With GGA-PBEsol, we obtain for PbZn4Se5 (lead zinc selenide) (space group Imm2) (remark: doubtful) a hole mass (harmonic mean over directions) of 0.653 m_e.
Calculations on BaGa2O4 (barium gallium oxide) (space group C2) with GGA-PBEsol yield a hole mass (harmonic mean over directions) of 1.406 m_e, a shear modulus (Hill average) of 32.58 GPa, a Young's modulus (Hill average) of 84.89 GPa, a highest zone-centre vibration of the computed cell of 760.8 cm⁻¹, a Poisson's ratio (Hill average) of 0.303 and a longitudinal speed of sound in a polycrystal of 4.713 km/s.
With TPSS, we obtain for Cd2PbS2Te (space group Imm2) (remark: doubtful: it relaxed to a cell whose proportions differ from the given one's by over 8%) a hole mass (harmonic mean over directions) of 0.779 m_e.
With GGA-PBEsol, we obtain for Sr2ScPO6 (space group Fm-3m) (remark: doubtful) a hole mass (harmonic mean over directions) of 1.166 m_e.
Calculations on Ca2ZnO3 (calcium zinc oxide) (space group C2/m) with GGA-PBEsol (remark: doubtful) yield a hole mass (harmonic mean over directions) of 1.592 m_e.
Calculations on Cs2MgC2O6 (space group R-3m) with GGA-PBEsol (remark: doubtful: it relaxed to a cell whose proportions differ from the given one's by over 8%) yield a hole mass (harmonic mean over directions) of 1.856 m_e, a shear modulus (Hill average) of 16.33 GPa, a Young's modulus (Hill average) of 40.61 GPa, an elastic constant C11 of 105.0 GPa and an elastic constant C12 of 43.00 GPa.
Calculations on KBa2TlI6 (potassium barium thallium iodide) (space group R3) with r2SCAN+D4 yield a hole mass (harmonic mean over directions) of 4.125 m_e.
With DFT-LDA, we obtain for Y4SeS5 (space group Cm) a hole mass (harmonic mean over directions) of 0.598 m_e.